DFT results

[G0W0 with spin-orbit coupling] rubidium indium phosphide (RbInP) (C2/m): theoretical band gap = 1.4 eV
[DFT-r2SCAN] Zr₂Nb₅In intermetallic (P4/mmm): bulk modulus = 135 GPa
[DFT-HSE06] TiSi₁₅C₁₆ (P3m1): theoretical band gap = 3.2 eV
[r2SCAN+rVV10] yttrium rhodium silicide (YRhSi₂) (Cmcm): net magnetic moment = 0.0 μB per atom
[DFT-HSE06] strontium gallate (Pnma): theoretical least direct gap = 4.68 eV
[DFT-r2SCAN] NdSb₅O₁₂ (R-3m): density = 6.26 g/cm³, energy above competing phases = -7 meV/atom
[r2SCAN+rVV10] Ag2CdP8 (P21/c), temperature: 300: lattice thermal conductivity along c at 300 K by the Boltzmann equation in r2SCAN = 1.20 W/(m K)
[DFT-r2SCAN] BaSrOs₂Ir₂B₄ (P-4m2): shear modulus = 55 GPa, Young's modulus = 140 GPa
[HSE06+D3] GeTe₂Se₂S₆O₁₈F₆ (P-1): theoretical band gap = 2.1 eV
[DFT-r2SCAN] CaHf(BO₃)₂ (R-3): lattice thermal conductivity along a at 300 K by the Boltzmann equation in r2SCAN = 7.77 W/(m K), lattice thermal conductivity along b at 300 K by the Boltzmann equation in r2SCAN = 7.77 W/(m K), lattice thermal conductivity along c at 300 K by the Boltzmann equation in r2SCAN = 4.69 W/(m K), free path beyond which half of the heat is carried at 300 K by the Boltzmann equation in r2SCAN = 41.5 nm, mean lattice thermal conductivity with one isotope of each element at 300 K by the Boltzmann equation in r2SCAN = 6.86 W/(m K), share of the heat-carrying phonons' scattering that is by four-phonon collisions at 300 K by the Boltzmann equation in r2SCAN = 4.1 %
[r2SCAN+rVV10] CaGaSiAs₃ (Cc): volume = 25 Å³ per atom
[r2SCAN+rVV10] mercury cadmium zinc selenide (HgCd₂ZnSe₄) (I-42m): formation energy = -0.6 eV per atom